Task: estimate the HSE06 result for S_O in bixbyite In2O3 (Ia-3, cubic) (charge +1, spin 1/2, about C1 symmetry, nucleus: In with 6 O at 2.16 to 2.23 Å, 3.5 Å from the atom with the most spin) (remark: this charge is never the stable one; the isotropic part lacks core polarization).
Answer: ¹¹⁵In HFC tensor principal value closest to zero -52.1 MHz, ¹¹⁵In A-tensor principal component (middle in magnitude) -52.7 MHz and ¹¹⁵In HFC tensor principal value of greatest magnitude -56.5 MHz